Within r2SCAN+rVV10, Ba2 Ge1 P2 (#14) (remark: without LO-TO splitting) is found to have a highest optical phonon frequency at Γ of 368 cm-1.

Within r2SCAN+rVV10, ε-molybdenum(VI) oxide (at 300 K) is found to have a size of cubic forces relative to harmonic forces in per cent for classical thermal motion of 14, a percentage contribution of four-phonon processes to the scattering of heat-carrying phonons of 9 and a percentage of lattice thermal conductivity from wave-like tunnelling of 3.

ordered Ge0.5Si0.5O2 (#152) was studied in r2SCAN, where its rms displacement of O along one axis at 0 K equals 6.0 pm, its rms displacement of O along one axis at 300 K equals 10.3 pm, its rms displacement of Si along one axis at 0 K equals 4.2 pm, its rms displacement of Si along one axis at 300 K equals 7.5 pm, its rms displacement of Ge along one axis at 0 K equals 3.7 pm and its rms displacement of Ge along one axis at 300 K equals 7.5 pm.

ordered Hg0.25Cd0.75Te (#115) was studied in r2SCAN+rVV10 and r2SCAN (remark: signs depend on the cell's orientation), where its piezoelectric modulus e15 equals -0.10 C/m2 and its piezoelectric modulus e31 equals -0.09 C/m2.